Simulation summary

crystal	space group	case	functional	remark	ionization potential [eV]
CaCuP	P6₃/mmc, hexagonal	(112̄0) face, 4.0 Å thick film	r2SCAN	-	3.9
In3P2As	I-4m2	(100) surface, 8.5 Å film	PBE+D3(BJ)	-	5.1
Zn2PI	R3m	sheet, 1 layer	PBE+D3(BJ)	doubtful	4.4
SiH	P3̄m1, trigonal	two-dimensional (2D) nanosheet, 1-layer slab	r2SCAN+rVV10	-	5.3
Sn₂Ge₂H	-	two-dimensional (2D) nanosheet	PBE	-	4.5
Ga₃AlAs₄	R3m, rhombohedral	(112̄0) face, 10.0 Å thick film	PBEsol	-	5.0
In₂S₂Se	C2, monoclinic	(100) face, 4.9 Å thick film	r2SCAN+D3(BJ)	-	6.3
Si₃C	R3m, rhombohedral	(112̄0) face, 3.4 Å thick film	LDA	-	5.0
Sn₂S₃Se	P2₁/m, monoclinic	two-dimensional (2D) nanosheet, 1-layer slab	rev-vdW-DF2	-	6.4
In₂BrCl	-	two-dimensional (2D) nanosheet	HSE06@PBE	doubtful	5.2
Cd₂Zn₃S₃Se₂	R3m, rhombohedral	(112̄0) face, 6.0 Å thick film	revTPSS	-	6.0
SnGe₂	Imm2, orthorhombic	(010) face, film thickness: 6.4 Å, termination: H	PBE	-	4.7